Simulation summary

* MgTa4N3 in P63/mmc: DFT (r2SCAN) shear modulus 109 GPa, Young's modulus 287 GPa
* Au(111) [Fm3̄m] on Mg₄Ta₂O₉(0001) [P3̄c1]: r²SCAN+rVV10 shortest distance across 2.84 Å, interface dipole 1.16 eV
* W(110) on Al2O3(11−20) (corundum structure): r²SCAN+rVV10 spacing 1.63 Å
* monolayer PtTe2 on W(111): r²SCAN+rVV10 (remark: the sheet didn't stay whole) unrelaxed work of separation 2.83 J/m², spacing 2.00 Å, work function of the contact 4.22 eV, change of vacuum level on adding the sheet 0.507 eV
* Ta₃CoB₅ in No. 155: DFT (r2SCAN) energy of formation -0.66 eV per atom
* Hf₅Zr₃Ti in No. 193: DFT (r2SCAN) shear modulus 62 GPa, Young's modulus 156 GPa
* Ag(111) [Fm3̄m] on Rb₂S(111) [Fm3̄m]: r²SCAN+rVV10 shortest distance across 3.28 Å, interface dipole 1.73 eV
* CoSi₂(111) [Fm3̄m] on Ca₂Si(100) [Pnma]: r²SCAN+rVV10 shortest distance across 2.51 Å, interface dipole 2.77 eV
* NaF(100) [Fm3̄m] on a MgV₂O₆(001) [C2/m] substrate, coincidence cell 2: r²SCAN+rVV10 with HSE06 band edges valence offset (film less substrate) -1.54 eV, conduction offset (film less substrate) 3.31 eV
* Os contact to SiGe(100): DFT (r2SCAN) interface energy 1.51 J/m²
* RbF(100) [Fm3̄m] on RbTbS₂(101̄1) [R3̄m]: r²SCAN+rVV10 work of separation 0.247 J/m², shortest distance across 2.61 Å, interface dipole 0.213 eV
* K₃Sb(101̄0) [P6₃/mmc] on a RbTmO₂(0001) [R3̄m] substrate, coincidence cell 2: r²SCAN+rVV10 with HSE06 band edges (remark: 4f levels left out) valence offset (film less substrate) 1.36 eV, conduction offset (film less substrate) -2.88 eV
* bilayer with Mo₀.₂₅W₀.₇₅Se₂ on top of WS₂: r²SCAN+rVV10 with HSE06 band edges (remark: this method failed a lab check: barrier for holes) hole barrier from the lower sheet into the upper -0.494 eV
* KBr(110) [Fm3̄m] on a GaAs(110) [F4̄3m] substrate: r²SCAN+rVV10 with HSE06 band edges valence offset (film less substrate) -2.47 eV, conduction offset (film less substrate) 1.74 eV
* CdS(112̄0) [P6₃mc] on Ba₃W₂O₉(011̄2) [R3̄c]: r²SCAN+rVV10 work of separation 0.376 J/m², shortest distance across 2.31 Å, interface dipole 0.734 eV
* Ti₅Si₃(101̄0) [P6₃/mcm]/NbFeSb(110) [F4̄3m] Schottky contact: r²SCAN+rVV10 with HSE06 band edges (remark: this method failed a lab check: a barrier's change between two metals on one substrate) electron barrier 0.408 eV, hole barrier 0.847 eV
* Nb₃Te₄(112̄0) [P6₃/m] on V₂O₅(001) [P2₁/m]: r²SCAN+rVV10 (remark: this method failed a lab check: work of separation) work of separation 1.07 J/m²
* Pt(100) [Fm3̄m] on LaSF(001) [P4/nmm]: r²SCAN+rVV10 (remark: this method failed a lab check: work of separation) work of separation 2.31 J/m²
* CsF(100) [Fm3̄m] on a PbSe(100) [Fm3̄m] substrate: r²SCAN+rVV10 with HSE06 band edges valence offset (film less substrate) -4.03 eV, conduction offset (film less substrate) 3.01 eV
* Ta₃CN₂ in No. 189: r²SCAN+rVV10 volume 10.9 Å³ per atom
* Hf₂GaN in No. 194: DFT (r2SCAN) energy of formation -1.22 eV per atom
* alpha-NaFeO2-type SrHfN2 in R-3m: hybrid DFT (HSE06) computed least direct gap 1.85 eV
* ZrS3 on Bi2Te3: r²SCAN+rVV10 with HSE06 band edges (remark: this method failed a lab check: barrier for holes) hole barrier from the lower sheet into the upper 0.976 eV
* Ir(111) [Fm3̄m] on Co₂Si(001) [Pnma]: r²SCAN+rVV10 work of separation 4.82 J/m², shortest distance across 2.37 Å, contact potential 0.817 eV